SCAN run on CsHgInF6 (P312, No. 149) (remark: doubtful: it includes the strain energy of another functional's geometry) finished: heat of formation = -2.43 eV/atom
r²SCAN+rVV10 run on Ga2Zn2O5 (P-3m1, No. 164) finished: heat of formation = -1.82 eV/atom
PET-OMat-S (machine-learned potential) run on Fe3Al2Si (P-3m1, No. 164) finished: heat of formation = -0.42 eV/atom
SCAN run on Ba2IrS6 (Fm-3m, No. 225) (remark: doubtful: it includes the strain energy of another functional's geometry) finished: heat of formation = -0.92 eV/atom
AM05 run on Ba2CoCuN2 (Pmmm, No. 47) (remark: doubtful: it includes the strain energy of another functional's geometry) finished: heat of formation = -0.41 eV/atom
HSE run on ZrMoWN3 (Imm2, No. 44) (remark: doubtful: it includes the strain energy of another functional's geometry) finished: heat of formation = -0.43 eV/atom
r²SCAN run on Ti4NiAg (P4/mmm, No. 123) finished: heat of formation = -0.17 eV/atom
rVV10 run on TaSnS2Se2 (P-3m1, No. 164) finished: heat of formation = -0.60 eV/atom
r²SCAN run on Ta2IrAl3 (P6_3/mmc, No. 194) finished: heat of formation = -0.66 eV/atom
optB88-vdW run on HfSeTe (P2_1/m, No. 11) (remark: doubtful: it includes the strain energy of another functional's geometry) finished: heat of formation = -1.14 eV/atom
GGA-PBEsol run on RuNiF6 (R-3, No. 148) finished: heat of formation = -1.68 eV/atom
GGA-PBEsol run on SrSbAsO6 (P312) finished: heat of formation = -1.94 eV/atom
RPA@r²SCAN run on V2RhAuNi8 (P-4m2, No. 115) (remark: doubtful: it includes the strain energy of another functional's geometry) finished: heat of formation = -0.05 eV/atom
PET-OMat-S (machine-learned potential) run on CaCePd2As2 (P-3m1, No. 164) finished: heat of formation = -1.08 eV/atom
RPA@r²SCAN run on Ga4N2PAs (P3m1) finished: heat of formation = -0.21 eV/atom
r²SCAN run on Zr3Pd4Si4 (Immm, No. 71) finished: heat of formation = -0.94 eV/atom